Task: estimate the PET-OMat-S (machine-learned potential) result for CrNi3 (P4/mmm).
Answer: compression modulus 208 GPa